KCuFCl₂(100) surface (space group I4/mcm), thickness t = 10.5 Å / DFT-HSE06 (remark: doubtful: it includes the strain energy of another functional's geometry) / specific surface energy: 0.14 J m⁻²